First-principles data

1. an extra O atom in amorphous TiB2, in one cell, at the most stable site, with nearby atoms B 1.47, Ti 1.96, Ti 1.97, Ti 2.04 Å away: r2SCAN (remark: a learned potential made the glass) oxygen vibrational wavenumber in the fixed host (lowest of three modes) 469 cm^-1, frozen-host O vibrational frequency ν2 (second of three in ascending order) 576 cm^-1, ω_max of the three O vibrational modes in the frozen-host approximation 673 cm^-1
2. transition state for diffusion of O into the Si/Ti-terminated C54-TiSi2(131) surface, axes a < b < c, 1.4 O atoms/nm², between its most stable site on the surface and that up to 2.15 Å deep: rev-vdW-DF2 O local-mode frequency, lower of two normal to the migration path, host frozen 335 cm^-1, higher frequency of the two O modes orthogonal to the reaction coordinate in a rigid host 526 cm^-1
3. saddle point for O migration into the Ni/Si-terminated (010) surface of NiSi, axes b < a < c, 1.7 O atoms/nm², between its most stable site on the surface and that up to 2.15 Å deep: rev-vdW-DF2 (remark: a whole plane shifted sideways, so it may depend on the slab's size; rough, as the saddle is mainly a motion of other atoms) O local-mode frequency, lower of two normal to the migration path, host frozen 315 cm^-1, higher frequency of the two O modes orthogonal to the reaction coordinate in a rigid host 595 cm^-1
4. interstitial O atom beneath the PtSi(011) surface with Si termination, axis convention b < a < c, θ(O) = 1.3 nm⁻², preferred site between 2.37 and 4.73 Å deep: rev-vdW-DF2 ν_min(O) (lowest of 3 modes, fixed host) 239 cm^-1, wavenumber ν̃ of the second highest of three localised oxygen vibrations in a static lattice 486 cm^-1, O vib. freq. (fixed host, max. of 3 modes) 719 cm^-1
5. transition state for diffusion of O into the Ru/Si-terminated CsCl-type RuSi(110) surface, θ_O = 9.6 nm⁻² (7 atoms/cell), least-bound adatom between its lowest on-surface minimum and its lowest subsurface minimum at depth ≤ 2.15 Å, rest of the adlayer still adsorbed: rev-vdW-DF2 (remark: the layer reconstructs the surface, and other reconstructions may be lower; a whole plane shifted sideways, so it may depend on the slab's size; rough, as the saddle is mainly a motion of other atoms; the saddle leads to a state with another adatom moved) O local-mode frequency, lower of two normal to the migration path, host frozen 328 cm^-1, higher frequency of the two O modes orthogonal to the reaction coordinate in a rigid host 491 cm^-1